Within PBEsol, quasi-harmonic to first order, GaGe2Sb (R3m) is found to have an orientationally averaged linear TEC α at T = 300 K (GGA-PBEsol) of 6.9 ppm/°C, a DFT-PBEsol average linear TEC in the range 300–1000 K of 7.4 ppm/°C, a PBEsol Grüneisen parameter γ at 300 K of 0.77 and a PBEsol thermal pressure coefficient at 300 K of 1.16 MPa/K.
Within DFT-PBE, tantalum diantimonide (#12) is found to have a total magnetic moment per atom of 0.00 μ_B/atom.
Within hybrid DFT (HSE06), BaZn₇S₈ (#115) is found to have a calculated bandgap energy of 2.55 eV.
Ba₃In₉BiTe₂ (#139) was studied in a learned potential, on a structure that the potential relaxed and DFT didn't, where its volume of the MLFF-optimized structure without DFT optimization equals 31.99 Å^3/atom, its MLFF formation energy E_form of the MLFF-optimised structure without DFT re-optimisation equals -0.679 eV atom⁻¹ and its MLIP energy above competing phases (MLIP-relaxed structure, no DFT relaxation) equals 33 meV per atom.
Within r2SCAN+rVV10 with independent particles and HSE06's gap, KCuS (#194) is found to have a high-frequency dielectric constant ε∞ in the independent-particle approximation of 5.15, a spread in the absorption edge across light polarizations of 2.30 eV, a maximum theoretical power conversion efficiency (PCE) of a solar absorber layer 500 nm thick of 27.5 % and a linear absorption coefficient at a wavelength of 589 nm of 4.36 per μm.
PdBe₂ (#139) was studied in DFT (r2SCAN), where its formation energy equals -0.35 eV atom⁻¹.
Within Boltzmann equation in PET-MAD, on a structure that the potential relaxed and DFT didn't, barium hafnium sulfide (#62) (temperature: 300) is found to have a MLIP-BTE fraction of phonon thermal conductivity arising from intermode tunneling at 300 K of 16 %, a four-phonon scattering rate normalized to the total rate for heat-carrying phonons at 300 K (BTE with MLP force constants) of 9 % and a phonon MFP at 50% of cumulative κL at 300 K from the Boltzmann transport equation with an MLIP of 8.1 nm.
ZnGa₂SiP₄ (#121) was studied in DFT (r2SCAN), where its ε_inf equals 9.42.